We ran DD-PBE0 on H_i in a-Al-Sn-Zn-O (Al:Sn:Zn = 1:2:4) (averaged across sites) (remark: a learned potential made the glass; not checked against measurements) and found that its lowest single-hop barrier (charge +1, the proton moves to another O) is 0.64 eV.
We ran ωB97M-V/SMD//B3LYP-D4 with 12 explicit outer waters on the [V(SO₄)(H₂O)₅]⁺ cation in water (octahedral, triplet, ligand bound by 1 sulfuryl O; ligand, in any protonation state: sulfate) and found that its total intrinsic atomic orbital charge on the outer waters is 0.48 e.